With r2SCAN+D3(BJ), we obtain for a free-standing 2D crystal of MoSeTe (P3̄m1, #164) (number of layers: 2) a mean distance to the nearest neighbour of 2.599 Å, a height between the outermost atoms of 10.46 Å and a mean spacing of the layers of 7.087 Å.
Calculations on AlInO3 (R3c) with r2SCANh yield a calculated band gap of 4.03 eV.
Experiment gives Cu2O (cuprite, Pn-3m) an electron affinity of 3.1 eV (300 K, approximate). Calculations on the (111) surface of Cu2O (Pn-3m) (7.2 Å film) with GGA-PBEsol yield an electron affinity of 4.24 eV.
Measurements on CsI (B2, Pm-3m) find a formation enthalpy of -336.7 kJ/mol, or -1.745 eV/atom (298 K). Calculations on CsI (Fm-3m) with LDA yield a formation energy of -2.02 eV per atom.
Experimentally, HfN (Fm-3m) has a = 4.52 Å (fcc). With r²SCAN, we obtain for rock salt HfN (Fm3̄m, #225) (remark: doubtful: two programs disagree under PBEsol) a lattice constant a of 4.511 Å and a mean distance to the nearest neighbour of 2.256 Å.
With GGA-PBE, we obtain for the (010) surface of Hf4ZrN5 (Immm) (4.5 Å film) a density of states within about 0.2 eV of the Fermi level of 0.455 states/eV per atom.
With PET-OMAD-S (machine-learned potential), we obtain for a free-standing 2D crystal of Janus PtSSe (P3m1, #156) (1-layer-thick film) (remark: doubtful: it includes the strain energy of another functional's geometry) a formation energy of -0.38 eV per atom.
With GGA-PBE, we obtain for the (112̄0) face of B₂NP (R3m, #160) (thickness t = 5.8 Å) a calculated band gap of 1.17 eV.
With GGA-PBEsol, we obtain for the (100) face of Fe₃Al₂Si₃ (P1̄, #2) (thickness t = 8.4 Å) a mean distance to the nearest neighbour of 2.295 Å, a distance between the film's outermost nuclei of 7.597 Å and a shortest distance between two atoms of 2.213 Å.
With GGA-PBEsol, we obtain for the (100) surface of PtNiGe2 (Pmn21) (3.6 Å film) a work function of 4.65 eV.
With GGA-PBE, we obtain for the (100) face of LaScAl₂O₆ (Imm2, #44) (thickness t = 10.7 Å) (remark: doubtful: the cells may differ in a second way, such as a distortion that only some of them made, so their differences needn't come from the stated change) a calculated smallest direct gap of 3.445 eV.
With HSE, we obtain for In3Ga2As5 (Cm) a calculated widest gap near the Fermi level of 0.416 eV and a calculated gap between filled and empty levels of 0.416 eV.